Ti3NSe (space group Cmcm), (110) surface, 6.1 Å film by HSE06 hybrid DFT -> calculated band gap E_g 0.00 eV
reidite (zirconium orthosilicate), substitutional K impurity at the Zr site (KZr), 1 in 4 by PET-OMat-S (machine-learned potential) -> substitutional energy 11.98 eV
Hf3N (space group P6_322, No. 182) by PET-MAD-S 1.6 (machine-learned potential) -> lowest optical phonon frequency at Γ (imaginary shown as negative) 88.56 cm⁻¹
NiCu2Al (space group I-4m2, No. 119) by MACE-MPA-0 (machine-learned potential) -> E_f -0.28 eV atom⁻¹